With r²SCAN ΔSCF on r²SCAN+rVV10 geometries, we obtain for a surface W atom (bonded to 10 W, and to C and Pt of the adsorbate; 0.1 Å above the adsorbate-free surface's top heavy atom) beside reacted Pt(MeCp)Me3 (split into C8H13Pt (on W) and CH3 (on W)) on pristine W(110) (coverage 0.88 per nm²) (remark: its lab check passed, but had no case like this; other products may be lower) a W 4f7/2 binding energy (referenced to the Fermi level, calibrated to one measured line) of 31.45 eV, a W 4f7/2 binding energy shift relative to the substrate peak of 0.06 eV, an initial-state contribution to the W 4f7/2 core-level shift relative to the substrate peak of 0.22 eV and a final-state contribution to the W 4f7/2 core-level shift relative to the substrate peak of -0.16 eV.